Calculated properties

| formula | symmetry | case | functional | remark | result |
|---|---|---|---|---|---|
| bare W(110) | - | band of the symmetric Si-C stretch of CH3 bonded to Si and W (one mode per cell) at the reacting site after the step SiMe3(NMe2) → SiMe3* + NMe2*, 1.1 nm² cell | DFT (PBEsol) | the product may have lower forms | mean length of the stretching bonds 1.918 Å |
| amorphous Ga-Zn mixed oxide with a molar Ga-to-Zn ratio of 2:1 | - | O atom (bonded to 2 Ga and 1 Zn at 1.82 to 1.94 Å) (the lower in coupling of 2 such), undefected host, quenched structure no. 3 | HSE06 on r2SCAN geometries | such values missed their lab check; a learned potential made the glass | quadrupole coupling C_Q of ¹⁷O 4.06 MHz |
| HfSiO4 | I41/amd | Cu on Hf's site, charge 0, spin 3/2, about Cs symmetry, nucleus: Cu with 6 O at 1.98 to 2.18 Å, part of the defect and with the most spin | DD-PBE0 on HSE06 geometries | not checked against measurements; a lower, rearranged state exists; the ground state is unsure | quadrupole coupling eQVzz/h of ⁶³Cu -9.80 MHz |
| gallium mononitride (GaN) | - | Sc-vacancy pair (Sc(Ga)–V(Ga)), charge -3, atom: Ga with 4 N at 1.84 to 2.00 Å, 3.1 Å from the defect | r2SCAN ΔSCF | such values missed their lab check, which had only other elements | core-level Ga 2p binding-energy shift (relative to the perfect crystal) -1.39 eV; initial-state part of the Ga 2p shift (relative to the perfect crystal) -1.38 eV; final-state (screening) part of the Ga 2p shift (relative to the perfect crystal) -0.01 eV |
| gaseous Zr(MeCp) | - | name: (methylcyclopentadienyl)zirconium | G0W0@ωB97X-D3(BJ)//ωB97X-D3(BJ) | not checked against measurements; a ground state's spin is unsure | binding energy of occupied level 1 (counted from the highest, with levels of like energy grouped) 5.5 eV; binding energy of occupied level 2 (counted from the highest, with levels of like energy grouped) 5.7 eV; binding energy of occupied level 3 (counted from the highest, with levels of like energy grouped) 8.5 eV; binding energy of occupied level 4 (counted from the highest, with levels of like energy grouped) 8.8 eV; binding energy of occupied level 5 (counted from the highest, with levels of like energy grouped) 9.1 eV; binding energy of occupied level 6 (counted from the highest, with levels of like energy grouped) 12.3 eV |
| tetragonal (P42/nmc) Hf0.5Zr0.5O2 co-doped with 12.5 at.% Sc and 6.25 at.% Mo (cation basis) | - | zero stress, one Hf13Zr13Sc4Mo2O64 special quasirandom structure (SQS) | r2SCAN+rVV10 | - | density 7.660 g/cm³; effective polar phonon frequency 221 cm-1 |
| rutile germanium(IV) oxide | - | Ag atom occupying a Ge lattice site (Ag(Ge)), charge -1, spin 1, about D2h symmetry, nucleus: O with 3 Ge at 1.86 to 1.90 Å, 4.38 Å from the atom with the most spin, mean of 2 alike | r2SCAN on HSE06 geometries | in a test radical the isotropic part was over 25% off the all-electron value | isotropic ¹⁷O hyperfine coupling a -8.65 MHz; axial ¹⁷O hyperfine coupling b (A∥ = a + 2b) -1.54 MHz |
| a single Au adatom at a B step (with a triangular microfacet) of Mg(0001) | - | - | transition-state theory on PBEsol with r2SCAN+rVV10's prefactor | the same calculation in r2SCAN+rVV10 missed its lab check on barriers; the adatom is metastable, as it's lower once it enters or rearranges the surface; only a scale, as the barrier is under 3 kT | rate per path of hopping on the terrace (25 °C) 4.2e+11 s⁻¹; rate per path of hopping on the terrace (100 °C) 5.4e+11 s⁻¹; rate per path of hopping on the terrace (250 °C) 7.2e+11 s⁻¹; rate per path of hopping on the terrace (400 °C) 8.5e+11 s⁻¹ |